Simulation summary

compound & system & method & remark & result \\
\hline
boron–calcium neutral-atom pair in isolation & lowest electronic state found, classical scattering, repulsive part of the potential, Ca projectile on a stationary B target, lab-frame energy & scalar-relativistic r2SCAN & not checked against measurements & nuclear stopping cross section per target atom at a projectile energy of 471 eV 313 eV Å²; nuclear stopping cross section per target atom at a projectile energy of 1412 eV 492 eV Å²; nuclear stopping cross section per target atom at a projectile energy of 4707 eV 645 eV Å²; nuclear stopping cross section per target atom at a projectile energy of 14122 eV 732 eV Å² \\
potassium–tungsten neutral-atom pair in isolation & lowest electronic state found, classical scattering, repulsive part of the potential, W projectile on a stationary K target, lab-frame energy & scalar-relativistic r2SCAN & not checked against measurements & nuclear stopping cross section per target atom at a projectile energy of 570 eV 708 eV Å²; nuclear stopping cross section per target atom at a projectile energy of 1711 eV 1310 eV Å²; nuclear stopping cross section per target atom at a projectile energy of 5702 eV 2360 eV Å²; nuclear stopping cross section per target atom at a projectile energy of 17106 eV 3680 eV Å² \\
sulfur–cesium neutral-atom pair in isolation & lowest electronic state found, classical scattering, repulsive part of the potential, S projectile on a stationary Cs target, lab-frame energy & scalar-relativistic r2SCAN & not checked against measurements & nuclear stopping cross section per target atom at a projectile energy of 124 eV 187 eV Å²; nuclear stopping cross section per target atom at a projectile energy of 372 eV 330 eV Å²; nuclear stopping cross section per target atom at a projectile energy of 1241 eV 536 eV Å²; nuclear stopping cross section per target atom at a projectile energy of 3724 eV 766 eV Å² \\
an isolated pair of neutral Mn and Ir atoms & lowest electronic state found, classical scattering by the repulsive part of the potential, Mn striking Ir at rest, by laboratory energy & scalar-relativistic r2SCAN & not checked against measurements & nuclear stopping cross section per target atom at a projectile energy of 129 eV 178 eV Å²; nuclear stopping cross section per target atom at a projectile energy of 386 eV 354 eV Å²; nuclear stopping cross section per target atom at a projectile energy of 1286 eV 692 eV Å²; nuclear stopping cross section per target atom at a projectile energy of 3857 eV 1150 eV Å² \\
strontium–lutetium neutral-atom pair in isolation & lowest electronic state found, classical scattering, repulsive part of the potential, Lu projectile on a stationary Sr target, lab-frame energy & scalar-relativistic r2SCAN & not checked against measurements & nuclear stopping cross section per target atom at a projectile energy of 300 eV 677 eV Å²; nuclear stopping cross section per target atom at a projectile energy of 899 eV 1280 eV Å²; nuclear stopping cross section per target atom at a projectile energy of 2997 eV 2400 eV Å²; nuclear stopping cross section per target atom at a projectile energy of 8991 eV 4000 eV Å² \\
an isolated pair of neutral C and Pb atoms & lowest electronic state found, classical scattering by the repulsive part of the potential, Pb striking C at rest, by laboratory energy & scalar-relativistic r2SCAN & not checked against measurements & nuclear stopping cross section per target atom at a projectile energy of 1825 eV 564 eV Å²; nuclear stopping cross section per target atom at a projectile energy of 5475 eV 1000 eV Å²; nuclear stopping cross section per target atom at a projectile energy of 18251 eV 1670 eV Å²; nuclear stopping cross section per target atom at a projectile energy of 54753 eV 2320 eV Å² \\
yttrium–hafnium neutral-atom pair in isolation & lowest electronic state found, classical scattering, repulsive part of the potential, Hf projectile on a stationary Y target, lab-frame energy & scalar-relativistic r2SCAN & not checked against measurements & nuclear stopping cross section per target atom at a projectile energy of 301 eV 664 eV Å²; nuclear stopping cross section per target atom at a projectile energy of 902 eV 1290 eV Å²; nuclear stopping cross section per target atom at a projectile energy of 3008 eV 2440 eV Å²; nuclear stopping cross section per target atom at a projectile energy of 9023 eV 4080 eV Å² \\
an isolated pair of neutral V and Rb atoms & lowest electronic state found, classical scattering by the repulsive part of the potential, Rb striking V at rest, by laboratory energy & scalar-relativistic r2SCAN & not checked against measurements & nuclear stopping cross section per target atom at a projectile energy of 268 eV 513 eV Å²; nuclear stopping cross section per target atom at a projectile energy of 803 eV 932 eV Å²; nuclear stopping cross section per target atom at a projectile energy of 2678 eV 1610 eV Å²; nuclear stopping cross section per target atom at a projectile energy of 8033 eV 2360 eV Å² \\